Simulation summary

Compound, Symmetry, System, Theory, Remark, Energy to exchange two nearby atoms [eV]
orthorhombic distrontium germanide, Pnma, "single Ge ↔ Sr site swap, charge: 0", r²SCAN, -, 4.46
YZn12, I4/mmm, "single Y ↔ Zn site swap, charge: 0", r²SCAN, "ends as another defect, in which an exchanged atom lies far from the site that it was given", 1.81
Mn7C3, Pnma, "single C ↔ Mn site swap, charge: 0", r²SCAN, "ends as another defect, in which an exchanged atom lies far from the site that it was given", 3.79
MnCl2·H2O, Pnma, "Cl and O on each other's sites, charge: 0", r2SCAN+U+rVV10, "ends as another defect, in which an exchanged atom lies far from the site that it was given", 1.26